{"compound": "Ba2Se3", "space_group": "Cmc2_1", "method": "HSE12", "calculated electronic band gap [eV]": 2.02}
{"compound": "Co4FePtNi12", "space_group": "P-1", "method": "r2SCAN", "calculated electronic band gap [eV]": 0.00}
{"compound": "Ta5W6Mo", "space_group": "Immm", "system": "(001) surface, 13.5 Å film", "method": "LDA", "remark": "doubtful: it includes the strain energy of another functional's geometry", "surface energy [J m⁻²]": 3.55}
{"compound": "Mg2Cd2SeTe3", "space_group": "R3m", "system": "In substituting for Cd (next to 4 Te), 1 in 8", "method": "GAM", "remark": "doubtful: it includes the strain energy of another functional's geometry", "ΔE_sub [eV]": 0.82}
{"compound": "Sc4InSnC2", "space_group": "P-6m2", "system": "Nb substituting for Sc (site 1 of 2), 1/16 substitution", "method": "LDA", "DOS near EF (about ±0.4 eV) [states/eV per atom]": 0.510}
{"compound": "La2NBi", "space_group": "P4/nmm", "system": "(100) surface, 7.2 Å film", "method": "BEEF-vdW", "CBM depth below vacuum [eV]": 3.13}
{"compound": "YNbSi", "space_group": "P4/nmm", "system": "Ta substituting for Nb, 1/8 substitution", "method": "r2SCAN+SOC", "ΔE_sub [eV]": 0.12}
{"compound": "Sc8RuCu2", "space_group": "P-1", "system": "neutral Sc-site vacancy (next to 1 Cu and 1 Ru), relative to the pure elements, supercell of 33 atoms", "method": "HSE06", "remark": "doubtful: it includes the strain energy of another functional's geometry", "E_form [eV]": 2.32}
{"compound": "Na2BeGeSe4", "space_group": "I-4", "system": "Bi substituting for Ge, 1/4 substitution", "method": "SCAN+rVV10", "total spin moment ms of the cell [μB]": 1, "maximum atom-resolved spin moment [μB]": 0.144}
{"compound": "Ge5Si4C", "space_group": "R3m", "system": "(11-20) slab, 5.7 Å thin film", "method": "HSE06", "calculated electronic band gap [eV]": 0.00}
{"compound": "AgSn5Sb4", "space_group": "I4/mmm", "method": "HISS", "calculated electronic band gap [eV]": 0.00}
{"compound": "InAl3P4", "space_group": "R3m", "system": "neutral In-on-P antisite defect (site 1 of 4), 32-site supercell", "method": "PBEsol", "remark": "doubtful", "total spin moment ms of the cell [μB]": 0.203, "maximum atom-resolved spin moment [μB]": 0.022}
{"compound": "FeCo2Pt3Ni2", "space_group": "P4mm", "system": "(110) slab, 7.6 Å thin film", "method": "PBEsol", "surface energy [J m⁻²]": 2.48}
{"compound": "CrB-type SrGe", "space_group": "Cmcm", "system": "(001) surface, 10.3 Å film", "method": "LDA", "remark": "doubtful", "workfunction [eV]": 3.18}
{"compound": "Bi4MoWO12", "space_group": "C2", "method": "LDA", "remark": "doubtful: it includes the strain energy of another functional's geometry", "ΔH_mix relative to Bi2WO6 (Aea2) and Bi2MoO6 (Aea2) [meV atom⁻¹]": 1.093}
{"compound": "PtNi3", "space_group": "R-3m", "system": "(10-10) slab, 6.8 Å thin film", "method": "r2SCAN", "DOS near EF (about ±0.2 eV) [states/eV per atom]": 0.884, "DOS spin polarization near EF [%]": -61.40, "maximum atom-resolved spin moment [μB]": 1.054}
{"compound": "KMgSbCl6", "space_group": "P312", "system": "(11-20) slab, 10.0 Å thin film", "method": "PBEsol", "surface energy [J m⁻²]": 0.19}
{"compound": "BaRh2GeP", "system": "(100)-oriented film, ~8 Å thick, outermost Rh replaced by Ir", "method": "GAM", "DOS near EF (about ±0.2 eV) [states/eV per atom]": 0.572}
{"compound": "FeCoSi", "space_group": "P-62m", "system": "neutral Fe vacancy, 27-atom cell, from the pure elements", "method": "r2SCAN+rVV10", "remark": "doubtful: it includes the strain energy of another functional's geometry", "E_form [eV]": 1.58}
{"compound": "SnGe4SSe4", "space_group": "R3m", "system": "(11-20) slab, 3.9 Å thin film", "method": "GW (G0W0 from r2SCAN)", "calculated direct band gap [eV]": 2.316}
{"compound": "WTiSn2S8", "space_group": "C2/m", "method": "r2SCAN", "lattice constant a [angstrom]": 12.50, "b [angstrom]": 7.461, "c-axis length [angstrom]": 6.918}
{"compound": "Ga5PAs3Sb", "space_group": "R3m", "system": "(11-20) slab, 4.0 Å thin film", "method": "HISS", "CBM depth below vacuum [eV]": 3.49}
{"compound": "YGaI4", "space_group": "C2/m", "system": "nanosheet, 3-layer slab", "method": "r2SCAN+rVV10", "energy of cleavage [J m⁻²]": 0.19}
{"compound": "MgAs2", "space_group": "I4_122", "method": "r2SCAN", "lattice constant a [angstrom]": 7.945, "c-axis length [angstrom]": 4.602}